When a short-circuited Pt(111)/wurtzite Al0.67Sc0.33N(0001)/Pt(111) capacitor (8 cation planes thick, ordered alloy with zigzag chains of the rarer cation, fcc Pt strained to fit the film, abrupt single-domain model, polarized from bottom to top, with one N vacancy in the layer of cation plane 3 from the bottom, one per 55 Å², neutral cell, planes counted from the interface that the polarization points away from) is calculated with r²SCAN+rVV10 (remark: not checked against measurements), the energy shift of the bands in cation layer 1 upon defect formation (E_F set to zero) is -0.25 eV, the energy shift of the bands in cation layer 2 upon defect formation (E_F set to zero) is -0.46 eV, the energy shift of the bands in cation layer 3 upon defect formation (E_F set to zero) is -0.76 eV, the energy shift of the bands in cation layer 4 upon defect formation (E_F set to zero) is -0.48 eV, the energy shift of the bands in cation layer 5 upon defect formation (E_F set to zero) is -0.37 eV and the energy shift of the bands in cation layer 6 upon defect formation (E_F set to zero) is -0.27 eV.